Crystal, System, Functional, Remark, Result
pair of neutral Si and P atoms in vacuum, "lowest-energy state found, with respect to the isolated atoms", scalar-relativistic CCSD(T), not checked against measurements, potential energy of interaction with the atoms 1.5 Å apart 3.103 eV; potential energy of interaction with the atoms 1.6 Å apart 0.061 eV; potential energy of interaction with the atoms 1.8 Å apart -2.821 eV
pair of neutral Br and Sn atoms in vacuum, "lowest-energy state found, with respect to the isolated atoms", scalar-relativistic MP2, not checked against measurements, potential energy of interaction with the atoms 0.4 Å apart 5009.2 eV; potential energy of interaction with the atoms 0.45 Å apart 3524.0 eV; potential energy of interaction with the atoms 0.5 Å apart 2549.0 eV; potential energy of interaction with the atoms 0.6 Å apart 1446.8 eV; potential energy of interaction with the atoms 0.7 Å apart 874.4 eV; potential energy of interaction with the atoms 0.8 Å apart 534.4 eV
an isolated pair of neutral Ca and Co atoms, "lowest electronic state found, relative to the separate atoms", scalar-relativistic r²SCAN, not checked against measurements, potential energy of interaction with the atoms 0.2 Å apart 10129.4 eV; potential energy of interaction with the atoms 0.25 Å apart 6267.5 eV; potential energy of interaction with the atoms 0.3 Å apart 4023.1 eV; potential energy of interaction with the atoms 0.35 Å apart 2694.7 eV; potential energy of interaction with the atoms 0.4 Å apart 1885.9 eV; potential energy of interaction with the atoms 0.45 Å apart 1372.8 eV
an isolated pair of neutral Ru and Pb atoms, "lowest electronic state found, relative to the separate atoms", scalar-relativistic LDA, not checked against measurements, potential energy of interaction with the atoms 0.9 Å apart 467.1 eV; potential energy of interaction with the atoms 1 Å apart 295.4 eV
pair of neutral He and Rh atoms in vacuum, "lowest-energy state found, with respect to the isolated atoms", scalar-relativistic MP2, not checked against measurements, potential energy of interaction with the atoms 0.07 Å apart 10564.6 eV; potential energy of interaction with the atoms 0.1 Å apart 6143.6 eV; potential energy of interaction with the atoms 0.125 Å apart 4238.6 eV; potential energy of interaction with the atoms 0.15 Å apart 3069.4 eV; potential energy of interaction with the atoms 0.2 Å apart 1798.8 eV; potential energy of interaction with the atoms 0.25 Å apart 1168.7 eV
pair of neutral Cu and Ta atoms in vacuum, "lowest-energy state found, with respect to the isolated atoms", scalar-relativistic ωB97M-V, not checked against measurements, potential energy of interaction with the atoms 0.8 Å apart 408.9 eV; potential energy of interaction with the atoms 0.9 Å apart 239.2 eV
pair of neutral Cr and Cu atoms in vacuum, "lowest-energy state found, with respect to the isolated atoms", scalar-relativistic CCSD(T), not checked against measurements, potential energy of interaction with the atoms 0.6 Å apart 595.8 eV; potential energy of interaction with the atoms 0.7 Å apart 333.8 eV; potential energy of interaction with the atoms 0.8 Å apart 198.6 eV; potential energy of interaction with the atoms 0.9 Å apart 121.9 eV; potential energy of interaction with the atoms 1.2 Å apart 29.67 eV; potential energy of interaction with the atoms 1.3 Å apart 18.58 eV
pair of neutral Sn and Bi atoms in vacuum, "lowest-energy state found, with respect to the isolated atoms", scalar-relativistic CCSD(T), not checked against measurements, potential energy of interaction with the atoms 0.9 Å apart 581.8 eV; potential energy of interaction with the atoms 1 Å apart 369.5 eV; potential energy of interaction with the atoms 1.1 Å apart 235.7 eV
pair of neutral Cr and Ba atoms in vacuum, "lowest-energy state found, with respect to the isolated atoms", scalar-relativistic r²SCAN, not checked against measurements, potential energy of interaction with the atoms 1.3 Å apart 44.03 eV; potential energy of interaction with the atoms 1.4 Å apart 28.62 eV; potential energy of interaction with the atoms 1.5 Å apart 18.56 eV; potential energy of interaction with the atoms 1.6 Å apart 11.97 eV; potential energy of interaction with the atoms 1.8 Å apart 5.110 eV; potential energy of interaction with the atoms 2 Å apart 2.063 eV
pair of neutral Xe and W atoms in vacuum, "lowest-energy state found, with respect to the isolated atoms", scalar-relativistic r²SCAN, "not checked against measurements; lacks spin-orbit coupling, which matters here", potential energy of interaction with the atoms 2 Å apart 6.616 eV; potential energy of interaction with the atoms 2.2 Å apart 3.268 eV; potential energy of interaction with the atoms 2.4 Å apart 1.454 eV; potential energy of interaction with the atoms 2.6 Å apart 0.621 eV; potential energy of interaction with the atoms 2.8 Å apart 0.242 eV; potential energy of interaction with the atoms 3 Å apart 0.072 eV
pair of neutral Zn and Zr atoms in vacuum, "lowest-energy state found, with respect to the isolated atoms", scalar-relativistic MP2, not checked against measurements, potential energy of interaction with the atoms 1.5 Å apart 16.13 eV; potential energy of interaction with the atoms 1.6 Å apart 11.11 eV; potential energy of interaction with the atoms 2.2 Å apart 0.903 eV; potential energy of interaction with the atoms 2.4 Å apart 0.238 eV; potential energy of interaction with the atoms 2.6 Å apart -0.008 eV
pair of neutral Be and Y atoms in vacuum, "lowest-energy state found, with respect to the isolated atoms", scalar-relativistic ωB97M-V, not checked against measurements, potential energy of interaction with the atoms 0.35 Å apart 980.0 eV; potential energy of interaction with the atoms 0.4 Å apart 701.4 eV; potential energy of interaction with the atoms 0.45 Å apart 511.2 eV; potential energy of interaction with the atoms 0.5 Å apart 380.6 eV; potential energy of interaction with the atoms 0.6 Å apart 224.8 eV; potential energy of interaction with the atoms 0.7 Å apart 142.0 eV
pair of neutral Sr and La atoms in vacuum, "lowest-energy state found, with respect to the isolated atoms", scalar-relativistic Hartree-Fock, not checked against measurements, potential energy of interaction with the atoms 2.4 Å apart 3.057 eV; potential energy of interaction with the atoms 2.6 Å apart 1.746 eV; potential energy of interaction with the atoms 2.8 Å apart 1.010 eV; potential energy of interaction with the atoms 3 Å apart 0.549 eV
pair of neutral Rb and Zr atoms in vacuum, "lowest-energy state found, with respect to the isolated atoms", scalar-relativistic PBE0, not checked against measurements, potential energy of interaction with the atoms 0.7 Å apart 732.4 eV; potential energy of interaction with the atoms 0.8 Å apart 464.1 eV; potential energy of interaction with the atoms 0.9 Å apart 303.9 eV; potential energy of interaction with the atoms 1 Å apart 202.1 eV; potential energy of interaction with the atoms 1.1 Å apart 136.3 eV; potential energy of interaction with the atoms 1.2 Å apart 92.57 eV
pair of neutral Ag and Re atoms in vacuum, "lowest-energy state found, with respect to the isolated atoms", scalar-relativistic MP2, "not checked against measurements; lacks spin-orbit coupling, which matters here", potential energy of interaction with the atoms 1.8 Å apart 7.820 eV; potential energy of interaction with the atoms 2 Å apart 2.542 eV; potential energy of interaction with the atoms 2.2 Å apart 0.242 eV; potential energy of interaction with the atoms 2.4 Å apart -0.673 eV
pair of neutral Xe and Ba atoms in vacuum, "lowest-energy state found, with respect to the isolated atoms", scalar-relativistic MP2, not checked against measurements, potential energy of interaction with the atoms 0.9 Å apart 544.5 eV; potential energy of interaction with the atoms 1 Å apart 365.3 eV; potential energy of interaction with the atoms 1.1 Å apart 254.2 eV; potential energy of interaction with the atoms 1.2 Å apart 182.1 eV; potential energy of interaction with the atoms 1.3 Å apart 133.0 eV; potential energy of interaction with the atoms 1.4 Å apart 98.28 eV
pair of neutral P and Cu atoms in vacuum, "lowest-energy state found, with respect to the isolated atoms", scalar-relativistic CCSD(T), not checked against measurements, potential energy of interaction with the atoms 1.8 Å apart -1.120 eV; potential energy of interaction with the atoms 2 Å apart -1.919 eV
pair of neutral As and Ba atoms in vacuum, "lowest-energy state found, with respect to the isolated atoms", scalar-relativistic ωB97M-V, not checked against measurements, potential energy of interaction with the atoms 2.2 Å apart 0.172 eV; potential energy of interaction with the atoms 2.4 Å apart -1.066 eV
pair of neutral Ca and Sb atoms in vacuum, "lowest-energy state found, with respect to the isolated atoms", scalar-relativistic r²SCAN, not checked against measurements, potential energy of interaction with the atoms 1.2 Å apart 80.16 eV; potential energy of interaction with the atoms 1.3 Å apart 54.96 eV; potential energy of interaction with the atoms 1.4 Å apart 37.24 eV; potential energy of interaction with the atoms 1.5 Å apart 25.32 eV; potential energy of interaction with the atoms 1.6 Å apart 17.28 eV; potential energy of interaction with the atoms 1.8 Å apart 7.872 eV
an isolated pair of neutral S and K atoms, "lowest electronic state found, relative to the separate atoms", scalar-relativistic r²SCAN, not checked against measurements, potential energy of interaction with the atoms 0.45 Å apart 969.8 eV; potential energy of interaction with the atoms 0.5 Å apart 729.2 eV; potential energy of interaction with the atoms 0.6 Å apart 445.0 eV; potential energy of interaction with the atoms 0.7 Å apart 293.3 eV; potential energy of interaction with the atoms 0.8 Å apart 198.3 eV; potential energy of interaction with the atoms 0.9 Å apart 129.7 eV
an isolated pair of neutral Mg and Ge atoms, "lowest electronic state found, relative to the separate atoms", scalar-relativistic LDA, not checked against measurements, potential energy of interaction with the atoms 1.1 Å apart 40.68 eV; potential energy of interaction with the atoms 1.2 Å apart 27.84 eV; potential energy of interaction with the atoms 1.3 Å apart 19.45 eV; potential energy of interaction with the atoms 1.4 Å apart 13.69 eV; potential energy of interaction with the atoms 1.5 Å apart 9.349 eV; potential energy of interaction with the atoms 1.6 Å apart 6.132 eV
pair of neutral Mg and Ba atoms in vacuum, "lowest-energy state found, with respect to the isolated atoms", scalar-relativistic LDA, not checked against measurements, potential energy of interaction with the atoms 3 Å apart 0.390 eV; potential energy of interaction with the atoms 3.25 Å apart 0.071 eV; potential energy of interaction with the atoms 3.5 Å apart -0.144 eV
an isolated pair of neutral Ba and Hg atoms, "lowest electronic state found, relative to the separate atoms", scalar-relativistic PBE0, not checked against measurements, potential energy of interaction with the atoms 0.4 Å apart 9308.2 eV; potential energy of interaction with the atoms 0.45 Å apart 6529.9 eV; potential energy of interaction with the atoms 0.5 Å apart 4738.6 eV; potential energy of interaction with the atoms 0.6 Å apart 2639.4 eV; potential energy of interaction with the atoms 0.7 Å apart 1528.6 eV; potential energy of interaction with the atoms 0.8 Å apart 932.1 eV
an isolated pair of neutral Mn and Ba atoms, "lowest electronic state found, relative to the separate atoms", scalar-relativistic MP2, not checked against measurements, potential energy of interaction with the atoms 0.4 Å apart 4081.6 eV; potential energy of interaction with the atoms 0.45 Å apart 2918.3 eV; potential energy of interaction with the atoms 0.5 Å apart 2085.6 eV; potential energy of interaction with the atoms 0.6 Å apart 1124.2 eV; potential energy of interaction with the atoms 0.7 Å apart 659.0 eV; potential energy of interaction with the atoms 0.8 Å apart 405.7 eV